CdCu2SSnTe3 (Cm, no. 8), under 2 GPa by DFT (LDA) => DOS within ~0.2 eV of EF 0.045 states/eV per atom
As4CuZr2 (P-4m2, no. 115), under biaxial strain of -0.75% in the (001) plane by HISS => DOS within ~0.2 eV of EF 0.140 states/eV per atom, energy difference ΔE with respect to the unstrained lattice 1.389 meV atom⁻¹, average in-plane stress (tensile positive) -1.730 GPa
Al2InLaPt2 (P-3m1, no. 164) by mBEEF => DOS within ~0.2 eV of EF 0.456 states/eV per atom
Sc2Y (P6/mmm) by vdW-DF-cx => DOS within ~0.2 eV of EF 2.017 states/eV per atom, Fermi velocity averaged over the Fermi surface 2.130 10⁵ m/s, directionally averaged bare plasma frequency 3.491 eV, unscreened plasma energy in the basal plane 3.307 eV, Drude ħω_p (c-axis component) 3.833 eV, directionally averaged resistivity–mean free path product 10.44 10⁻¹⁶ Ω m²